Computed values

## CaGa2P2 (calcium gallium phosphide) [#194], (11-20) surface plane, 7.7 Å thick film
PBEsol results
VBM depth below vacuum: 3.70 eV

## Hf3Ni2Si3 [Cmcm], neutral Hf vacancy (16-fold site), 48-atom cell, from the pure elements
r2SCAN+rVV10 results
remark: doubtful: it includes the strain energy of another functional's geometry
formation energy: 4.07 eV

## SrRuO3 (strontium ruthenium oxide) [#63], neutral O vacancy defect (Vac_O) (5-fold site), 30-atom supercell, referenced to the pure elements
PBEsol results
formation energy: 3.63 eV

## orthorhombic Se2Si, neutral Se vacancy defect (Vac_Se), 36-atom simulation cell
r2SCAN+D3(BJ) results
mean radial displacement of the defect's first coordination shell (positive outward): -0.051 Å
largest displacement of a host atom: 0.355 Å

## CuMg2GaS4 (copper magnesium gallium sulfide) [#121]
PBE results
average volume per atom: 21.2 A^3/atom

## ordered Mg0.25Zn0.75O [#44], (100) surface plane, 6.9 Å thick film
PBEsol results
surface energy per unit area: 1.18 J m-2

## Ag, (111) slab, ~7 Å thick, outermost Ag replaced by Pt
PBE results
⟨d_NN⟩: 2.863 Å
geometric thickness (center to center of the outermost atoms): 4.619 Å
nearest-neighbor distance between a substituted site and the rest of the film: 2.863 Å

## orthorhombic IrSi, (100) surface plane, 11.1 Å thick film
r2SCAN results
DOS near E_F (about ±0.2 eV): 0.580 states/eV per atom